[HISS] CsBH4 [F-43m]: calculated E_g = 7.49 eV
[HSE] GaAl4As2Sb3 [Cm]: calculated E_g = 0.90 eV
[GGA-PBEsol] Ni3Ge2(0001) surface [R-3m], film thickness 18.3 Å: calculated E_g = 0.00 eV
[B3PW91] Hf2ZrS3Se3 [Cm]: calculated E_g = 1.67 eV
[N12] ScGeSe(100) surface [P4/nmm], film thickness 11.0 Å: calculated E_g = 0.00 eV
[HSE] Ba2PdTe [Imma]: calculated E_g = 0.83 eV
[GGA-PBEsol] TaPt8(001) surface [I4/mmm], film thickness 3.9 Å: calculated E_g = 0.00 eV
[HSE12s] TaSn3S2Se6 [P2/m], freestanding sheet, number of layers: 1: calculated E_g = 0.00 eV
[r²SCAN] Ir2Ni [Immm]: calculated E_g = 0.00 eV
[r²SCAN] hexagonal SrNiO3: calculated E_g = 1.67 eV
[SCAN+rVV10] InAl2As3(100) surface [Cmc21], film thickness 12.3 Å: calculated E_g = 1.70 eV
[DFT-LDA] Sc2FeIn(110) surface [P4/mmm], film thickness 9.0 Å (remark: doubtful): calculated E_g = 0.00 eV
[HSE] CsTlO2(11-20) surface [R-3m], film thickness 5.3 Å: calculated E_g = 2.98 eV
[HSE03] NbMoS3Se [Pm], freestanding sheet, 2 monolayers: calculated E_g = 0.00 eV
[HSE] HfTi3Au4 [Fmm2]: calculated E_g = 0.00 eV
[MVS] Sc2Pd2Ge3(010) surface [Cmcm], film thickness 8.8 Å: calculated E_g = 0.00 eV